AuPd3Sn4 [C2/m] by r2SCAN -> calculated band gap 0.00 eV
ordered Si0.5Ge2.5N4 [Pm], ε_biax = +0.75% in the (001) plane by HSE06@PBE -> calculated band gap 3.93 eV
Na3Cu5O4 [Cm], -1.6% biaxial strain in the (001) plane by HSEsol -> calculated band gap 2.19 eV
MgZnO2 [R-3m] by PBE+D3 -> calculated band gap 2.60 eV [experiment: Mg0.5Zn0.5O (alloy): band gap 4.5 eV (film, metastable solid solution)]
LuNbO4 [P-4m2] by PBEsol0 -> calculated band gap 3.73 eV
GeSb2Te4, nanosheet by rev-vdW-DF2 -> calculated band gap 0.37 eV
PtP2 [C2/c], in the NiP2 lattice by HSE06 (remark: doubtful) -> calculated band gap 0.56 eV
AlBN2 [P-4m2], +1.2% shear strain between [100] and [001] by GW (G0W0 from PBE) -> calculated band gap 4.52 eV